Formula  Space group  experiment  Method  Remark  Formation energy [eV per atom]
La2AgAl7  P-4m2  -  rev-vdW-DF2  -  -0.4
AlBaO8P2  No. 164  -  GGA-PBEsol  -  -2.6
AgCu2Hf3  No. 123  -  r2SCAN+SOC  -  0.0
ScAl4N5  I-4m2  -  GGA-PBEsol  -  -1.5
MgZnO2  P-4m2  -  LDA  -  -2.2
CW  No. 63  CW (simple hexagonal metal sublattice, P-6m2): formation enthalpy = -41 kJ/mol (298 K)  RPA@r2SCAN  doubtful: it includes the strain energy of another functional's geometry  0.4
InLu2OSc  No. 123  -  OFR2  -  -1.4
Cu6In2N  No. 225  -  PET-OMat-S (machine-learned potential)  -  0.2